First-principles data

According to r²SCAN+rVV10, a surface Ta atom (bonded to 10 Ta, and to C and O of the adsorbate; 0.1 Å above the adsorbate-free surface's top heavy atom; one of 4 alike) beside the adsorbed product of the step Ru(dmbd)(CO)3 → Ru(dmbd)(CO)2* + CO* (dmbd = 2,3-dimethylbutadiene) on bare Ta(110) slab (0.81 nm⁻² coverage) (remark: the product may have lower forms) has a shortest Ta–Ta bond length of 2.81 angstrom, a longest Ta–Ta bond length of 3.39 angstrom, a r(Ta_surf–C_ads) of 2.26 angstrom and a r(Ta_surf–O_ads) of 2.31 angstrom.